Computed values

Compound & Space group & Case & Method & Remark & Isotropic hyperfine interaction with the ²⁹Si nucleus [MHz] & A$_{dip}$(²⁹Si) (A∥ = A$_{iso}$ + 2A_dip) [MHz] \\
\hline
diamond cubic Si & Fd-3m & Ge on Si's site next to Zn on Si's site, charge -1, spin 1/2, about Cs symmetry, nucleus: Si with 3 Si at 2.33 to 2.36 Å and 1 Zn at 2.35 Å, 3.88 Å from the atom with the most spin, mean of 2 alike & r2SCAN on HSE06 geometries & sensitive to the k-mesh; the isotropic part lacks core polarization & -12.9 & -3.96 \\
4H-SiC & No. 186 & Fe$_{Si}$, 4H polytype, charge +1, spin 3/2, on the hexagonal site of Si, about C3v symmetry, nucleus: Si with 4 C at 1.87 to 1.89 Å, 3.13 Å from the atom with the most spin, mean of 3 alike & HSE06 & the ground state is unsure; the isotropic part lacks core polarization & -11.8 & -1.26 \\
low quartz (SiO$_2$) & - & O$_{i}$–Ge$_{Si}$ center, charge +2, spin 1, about C1 symmetry, nucleus: Si with 4 O at 1.55 to 1.93 Å, 2.77 Å from the atom with the most spin & DD-PBE0 on HSE06 geometries & the isotropic part lacks core polarization & -7.00 & -2.56 \\
beta-Si$_3$N$_4$ & - & Va$_{N}$, charge +2, spin 1/2, on the N site with 3 Si at a mean 1.73 Å, about Cs symmetry, nucleus: Si with 3 N at 1.68 Å, 3.5 Å from the atom with the most spin & PBEsol on HSE06 geometries & this charge is never the stable one; the isotropic part lacks core polarization & -87.9 & -12.2 \\